First-principles data

According to DD-PBE0 on HSE06 geometries, the magnesium–magnesium complex (Mg_Si–Mg_Si) in 4H-CSi [P6₃mc] (4H polytype, charge 0, spin 2, on the hexagonal site of Si and the quasi-cubic site of Si, about C1 symmetry, nucleus: C with 3 Si at 1.84 to 1.86 Å and 1 Mg at 2.15 Å, 3.47 Å from the atom with the most spin, mean of 3 alike) (remark: a state with opposed spins is lower; the ground state is unsure) has an isotropic ¹³C hyperfine coupling constant of 8.66 MHz, a dipolar part of the ¹³C hyperfine interaction, (A∥ − A_iso)/2 of 10.9 MHz and an integrated spin magnetization in the atom's Voronoi volume of 0.460 electrons.
At the DD-PBE0 on HSE06 geometries level, the magnesium–tin complex (Mg_C–Sn_C) in C [Fd-3m] (charge +1, spin 1/2, about Cs symmetry, nucleus: C with 4 C at 1.53 to 1.54 Å, 2.37 Å from the atom with the most spin, mean of 2 alike) shows an isotropic ¹³C hyperfine coupling constant of 8.06 MHz, a dipolar part of the ¹³C hyperfine interaction, (A∥ − A_iso)/2 of 2.26 MHz and an integrated spin magnetization in the atom's Voronoi volume of 0.015 electrons.
According to PBEsol on HSE06 geometries, the carbon–carbon complex (C_B–C_B) in hexagonal BN (at the measured lattice, charge +1, spin 1/2, about C2v symmetry, nucleus: C with 3 N at 1.39 Å, part of the defect and with the most spin, mean of 2 alike) has an isotropic ¹³C hyperfine coupling constant of 26.4 MHz, a dipolar part of the ¹³C hyperfine interaction, (A∥ − A_iso)/2 of 34.6 MHz and an integrated spin magnetization in the atom's Voronoi volume of 0.276 electrons.
At the PBEsol on HSE06 geometries level, C on O's site next to Nb on Zr's site in monoclinic ZrO2 [P21/c] (charge -2, spin 1/2, on the O site with 4 Zr at a mean 2.21 Å, about C1 symmetry, nucleus: C with 1 Nb at 2.02 Å and 3 Zr at 2.15 to 2.21 Å, part of the defect, 2.02 Å from the atom with the most spin) shows an isotropic ¹³C hyperfine coupling constant of -9.69 MHz, a dipolar part of the ¹³C hyperfine interaction, (A∥ − A_iso)/2 of 2.61 MHz and an integrated spin magnetization in the atom's Voronoi volume of 0.012 electrons.
At the r²SCAN on HSE06 geometries level, the carbon–carbon complex (C_O–C_O) in ordered Hf₀.₅Zr₀.₅O₂ [Pc] (polar orthorhombic phase, Hf and Zr in alternate (001) planes, charge +1, spin 1/2, on the O site with 2 Hf and 2 Zr at a mean 2.19 Å and the O site with 2 Hf and 2 Zr at a mean 2.19 Å, about C1 symmetry, nucleus: C with 1 C at 1.30 Å, 2 Zr at 2.27 to 2.32 Å and 2 Hf at 2.52 to 2.89 Å, part of the defect, 1.3 Å from the atom with the most spin) (remark: this charge is never the stable one; in a test radical the isotropic part was over 25% off the all-electron value) shows an isotropic ¹³C hyperfine coupling constant of 0.34 MHz and a dipolar part of the ¹³C hyperfine interaction, (A∥ − A_iso)/2 of 20.8 MHz.
According to DD-PBE0 on HSE06 geometries, C on O's site next to Si on Al's site in α-Al2O3 [R-3c] (charge +1, spin 1, about C1 symmetry, nucleus: C with 1 Si at 1.83 Å and 3 Al at 2.00 to 2.18 Å, part of the defect and with the most spin) has an isotropic ¹³C hyperfine coupling constant of 32.8 MHz, a dipolar part of the ¹³C hyperfine interaction, (A∥ − A_iso)/2 of -35.4 MHz and an integrated spin magnetization in the atom's Voronoi volume of 1.456 electrons.
At the DD-PBE0 on HSE06 geometries level, the carbon–tin complex (C_O–Sn_Ga) in β-Ga₂O₃ [C2/m] (charge 0, spin 1/2, on the Ga site with 6 O at a mean 2.00 Å and the O site with 3 Ga at a mean 1.87 Å, about Cs symmetry, nucleus: C with 2 Ga at 1.87 Å and 1 Sn at 2.01 Å, part of the defect and with the most spin) (remark: this charge is never the stable one) shows an isotropic ¹³C hyperfine coupling constant of 85.3 MHz, a dipolar part of the ¹³C hyperfine interaction, (A∥ − A_iso)/2 of 70.8 MHz and an integrated spin magnetization in the atom's Voronoi volume of 0.821 electrons.
At the DD-PBE0 on HSE06 geometries level, the carbon–magnesium complex (C_Si–Mg_Si) in β-N₄Si₃ [P6₃/m] (charge -1, spin 1/2, about C1 symmetry, nucleus: C with 3 N at 1.31 to 1.42 Å, part of the defect, 2.65 Å from the atom with the most spin) shows an isotropic ¹³C hyperfine coupling constant of 0.09 MHz, a dipolar part of the ¹³C hyperfine interaction, (A∥ − A_iso)/2 of 0.65 MHz and an integrated spin magnetization in the atom's Voronoi volume of -0.001 electrons.